First-principles data

As measured, NaBa4Sb3O12 (Im-3m) has a static permittivity of 14.8 (cubic, at 1 MHz). At the hybrid DFT (HSE06) level, NaBa4Sb3O12 [Im-3m, No. 229] shows a static dielectric constant ε0 of 27.